Computed values

## Co substituting for Al at the Σ5 (310)[001] symmetric tilt grain boundary in L1_2-Al₃Sc, one solute per 1.06 nm² of boundary area
r²SCAN results
remark: not checked against measurements
min E_seg vs. substitutional solute in bulk Al₃Sc (E_seg < 0: segregation favored): -1.34 eV